{"compound": "VB₃", "space_group": "R3̄m", "method": "LDA", "energy of formation [eV/atom]": -0.4}
{"compound": "Cs₂MgGeCl₆", "space_group": "Fm3̄m", "method": "HSE06", "energy of formation [eV/atom]": -1.7}
{"compound": "SrHfO3", "space_group": "R-3", "method": "SevenNet-l3i5 (machine-learned potential)", "energy of formation [eV/atom]": -3.3, "lab value": "SrHfO3 (monoclinic): formation enthalpy -1827 kJ/mol"}
{"compound": "Mg₂LaPd₂", "space_group": "I4/mmm", "method": "r2SCAN+SOC", "energy of formation [eV/atom]": -0.7}
{"compound": "Sc7GaN8", "space_group": "P4/mmm", "method": "PBEsol", "energy of formation [eV/atom]": -1.8}
{"compound": "LuRhAu₂", "space_group": "P4/mmm", "method": "SCAN", "energy of formation [eV/atom]": -0.8}
{"compound": "CaSe2", "space_group": "Cmcm", "method": "r2SCAN+D3(BJ)", "energy of formation [eV/atom]": -1.4}
{"compound": "ScAl₂N₃", "space_group": "Imm2", "method": "HSE06", "energy of formation [eV/atom]": -1.5}
{"compound": "LaGaSi2", "space_group": "P-3m1", "method": "optPBE-vdW", "energy of formation [eV/atom]": -0.4}
{"compound": "GaBiS2", "space_group": "P2/c", "method": "r2SCAN", "energy of formation [eV/atom]": -0.5}
{"compound": "NbMo₂In₉", "space_group": "Fmmm", "method": "PBEsol", "energy of formation [eV/atom]": 0.2}
{"compound": "CsCo₂P₂", "space_group": "I4/mmm", "method": "r2SCAN", "energy of formation [eV/atom]": -0.6}
{"compound": "MgSc₂InN", "space_group": "P4/mmm", "method": "r2SCAN", "energy of formation [eV/atom]": -1.1}
{"compound": "LuTaSe4", "space_group": "C2/c", "method": "LDA", "remark": "doubtful: it includes the strain energy of another functional's geometry", "energy of formation [eV/atom]": -1.0}
{"compound": "KAuGe₂", "space_group": "P4/mmm", "method": "optPBE-vdW", "energy of formation [eV/atom]": 0.3}
{"compound": "Ru₂CuPtO₈", "space_group": "Immm", "method": "PBEsol", "energy of formation [eV/atom]": -0.8}
{"compound": "GeHf₂C₃", "space_group": "P3m1", "method": "LDA", "energy of formation [eV/atom]": 0.0}
{"compound": "HfTiTaN3", "space_group": "I4mm", "method": "r2SCAN+SOC", "energy of formation [eV/atom]": -1.6}
{"compound": "SrMgAu₂In₂", "space_group": "P3̄m1", "method": "PET-MAD-S 1.6 (machine-learned potential)", "energy of formation [eV/atom]": -0.6}
{"compound": "LaGa₂Si₂", "space_group": "P3̄m1", "method": "PET-OMat-S (machine-learned potential)", "energy of formation [eV/atom]": -0.4}
{"compound": "ordered Cd₀.₅Zn₀.₅Se₀.₂₅S₀.₇₅", "space_group": "C2", "method": "r2SCAN", "energy of formation [eV/atom]": -0.9}
{"compound": "Mo2Co", "space_group": "I4/mcm", "method": "HSE06", "energy of formation [eV/atom]": 0.4}
{"compound": "Pt5InAl4", "space_group": "P4/mmm", "method": "HSE06", "energy of formation [eV/atom]": -1.0}
{"compound": "Zr₆InZn", "space_group": "Pm3̄", "method": "PBEsol", "energy of formation [eV/atom]": -0.2}
{"compound": "Ba₂Ca₂GaSn", "space_group": "P1̄", "method": "r2SCAN-L", "remark": "doubtful: it includes the strain energy of another functional's geometry", "energy of formation [eV/atom]": -0.4}
{"compound": "ordered Ba₀.₅Ca₀.₅Te", "space_group": "P4/mmm", "method": "vdW-DF3-opt1", "energy of formation [eV/atom]": -1.7}
{"compound": "YHf2N3", "space_group": "I4/mmm", "method": "rev-vdW-DF2", "remark": "doubtful: the pseudopotential, basis or grid may have caused an error", "energy of formation [eV/atom]": -1.9}
{"compound": "TaPd₂Ni", "space_group": "P4/mmm", "method": "r2SCAN", "energy of formation [eV/atom]": -0.2}
{"compound": "Ba3Ca", "space_group": "P4/mmm", "method": "WC", "energy of formation [eV/atom]": 0.0}
{"compound": "Na₂PdF₆", "space_group": "P3̄m1", "method": "r2SCAN", "energy of formation [eV/atom]": -2.2}
{"compound": "Sr₃GeO", "space_group": "Imma", "method": "PBEsol", "energy of formation [eV/atom]": -1.5}
{"compound": "InGa₃Al₂Sb₆", "space_group": "Pmm2", "method": "r2SCAN", "energy of formation [eV/atom]": -0.2}